r²SCAN run on hexagonal Os2LiKO6 in P63/mmc, No. 194 finished: μ_0M (r2SCAN) = 0.00 T
r²SCAN run on orthorhombic RbCsTe2 in Pmc21, No. 26 finished: r2SCAN-calculated ε_inf = 5.22
r²SCAN run on cubic HgTe in F-43m, No. 216 finished: net spin moment = 0.00 μ_B/atom
r²SCAN run on orthorhombic Na2CsSb in Pmmn, No. 59 finished: ρ = 3.18 g cm⁻³, energy relative to competing phases = -9 meV atom⁻¹, E_coh per atom = 1.91 eV/atom
PBEsol run on NiICl in I4/m finished: frontier d-band width W = 1.15 eV, largest hopping integral in the frontier d bands = 0.161 eV, electronic dimensionality from the connectivity of the dominant hopping integrals = 1, energy spread of the frontier d-orbital levels = 0.01 eV
r2SCAN+U run on V(PO4)F in C2/c finished: ρ = 3.38 g cm⁻³, energy relative to competing phases = -3 meV atom⁻¹
r2SCAN+rVV10 run on monoclinic CdHg2Tl2Te4 in Cc, No. 9 finished: bulk elastic modulus = 27 GPa
r²SCAN run on trigonal Th3O4NH in P3m1, No. 156 finished: volume per atom = 14.7 A^3/atom